compound & case & functional & remark & result \\
\hline
amorphous gallium zinc oxide with an atomic Ga:Zn ratio of 1:1 & O atom (bonded to 1 Ga and 3 Zn; 3.14 Å from the defect) at an O vacancy with one H 2.2 Å away (charge -1; as H on metal; the missing O was bonded to 1 Ga and 3 Zn; the metals nearest to the vacant site are Zn at 1.5 Å, Zn at 1.9 Å, Zn at 2.1 Å, Ga at 2.3 Å and Ga at 3.4 Å) & HSE06 on r2SCAN geometries & such values missed their lab check; a learned potential made the glass; the structure isn't a minimum in HSE06; metals trap two of the electrons; the sign means little, as η is near 1 & ¹⁷O QCC (C_Q) -2.68 MHz \\
amorphous InGaZnO_x (In/Ga/Zn molar ratio 1/3/6) & O atom (bonded to 2 Ga and 1 Zn; 2.94 Å from the defect) at an O vacancy with one H 2.3 Å away (charge -1; as H on metal; the missing O was bonded to 1 Ga and 3 Zn; the metals nearest to the vacant site are Ga at 1.5 Å, Zn at 1.7 Å, Zn at 1.7 Å, Zn at 2.6 Å and In at 3.4 Å) & HSE06 on r2SCAN geometries & such values missed their lab check; a learned potential made the glass; metals trap two of the electrons, and in HSE06 such forms are almost never as stable as charge +1 & ¹⁷O QCC (C_Q) 4.68 MHz \\
amorphous In-Ga-Zn oxide (In:Ga:Zn = 2:1:3) & O atom (bonded to 1 In, 1 Ga and 2 Zn; 3.93 Å from the defect) at interstitial H (charge +1; as a hydroxyl; nearest metals Zn at 2.5 Å, Zn at 2.5 Å, Zn at 2.6 Å, In at 2.7 Å and In at 3.2 Å) & HSE06 on r2SCAN geometries & such values missed their lab check; a learned potential made the glass; includes a lasting rearrangement of the glass & ¹⁷O QCC (C_Q) 3.43 MHz \\
amorphous gallium zinc oxide with an atomic Ga:Zn ratio of 1:2 & O atom (bonded to 1 Ga and 2 Zn; 2.96 Å from the defect) at interstitial H (charge -1; as H on metal; nearest metals Zn at 1.6 Å, Zn at 1.7 Å, Ga at 2.7 Å, Zn at 3.0 Å and Ga at 3.5 Å) & DFT (r2SCAN) & such values missed their lab check; a learned potential made the glass; usually not the lowest form at this charge; includes a lasting rearrangement of the glass & ¹⁷O QCC (C_Q) 4.84 MHz; EFG asymmetry parameter η 0.62 \\
amorphous indium gallium oxide with an atomic In:Ga ratio of 1:5 & O atom (bonded to 3 Ga; 2.77 Å from the defect) at an O vacancy holding two H (charge 0; as two H on metals; the missing O was bonded to 3 Ga; nearest metals Ga at 1.9 Å, Ga at 2.0 Å, Ga at 2.1 Å, Ga at 3.7 Å and Ga at 3.9 Å) & DFT (r2SCAN) & such values missed their lab check; a learned potential made the glass & ¹⁷O QCC (C_Q) 7.08 MHz; EFG asymmetry parameter η 0.58 \\
amorphous InGaZnO_x (In/Ga/Zn molar ratio 3/2/1) & O atom (bonded to 3 In; 3.70 Å from the defect) at an O vacancy (charge 0; the missing O was bonded to 1 In, 2 Ga and 1 Zn; nearest metals Ga at 1.8 Å, In at 1.8 Å, Zn at 2.5 Å, Ga at 2.5 Å and Ga at 3.5 Å) & DFT (r2SCAN) & such values missed their lab check; a learned potential made the glass & ¹⁷O QCC (C_Q) -4.49 MHz; EFG asymmetry parameter η 0.76 \\
amorphous In-Ga-Zn oxide (In:Ga:Zn = 10:1:1) & O atom (bonded to 3 In and 1 Zn; 2.88 Å from the defect) at an O vacancy holding one H (charge +1; as H on metal; the missing O was bonded to 3 In and 1 Zn; nearest metals In at 2.2 Å, In at 2.3 Å, Zn at 2.7 Å, In at 2.7 Å and Zn at 3.6 Å) & DFT (r2SCAN) & such values missed their lab check; a learned potential made the glass & ¹⁷O QCC (C_Q) 3.03 MHz; EFG asymmetry parameter η 0.87 \\
amorphous gallium zinc oxide with an atomic Ga:Zn ratio of 5:1 & O atom (bonded to 3 Ga and 1 Zn; 3.89 Å from the defect) at interstitial H (charge -1; as H on metal; nearest metals Ga at 1.5 Å, Ga at 2.7 Å, Ga at 2.8 Å, Ga at 3.2 Å and Zn at 3.4 Å) & HSE06 on r2SCAN geometries & such values missed their lab check; a learned potential made the glass; usually not the lowest form at this charge; the sign means little, as η is near 1 & ¹⁷O QCC (C_Q) -2.52 MHz \\